Calculated properties

rev-vdW-DF2 run on Ru(acac)2(CO)2 adsorbed on Ru(0001) precovered with 15.7 Si per nm², 1.59 nm² cell, acac: acetylacetonate (remark: this method missed its lab check on clean surfaces; the search may have missed a lower arrangement of the layer; it binds differently on the clean surface) finished: coverage-induced change in adsorption energy from the clean surface (positive if weaker) = 2.02 eV
RPBE//rev-vdW-DF2 run on H2 adsorbed on Mo(110) precovered with 8.0 O per nm², 1.12 nm² cell (remark: the same calculation in rev-vdW-DF2 missed its lab check on clean surfaces; it may split as it lands; it binds differently on the clean surface) finished: coverage-induced change in adsorption energy from the clean surface (positive if weaker) = 0.22 eV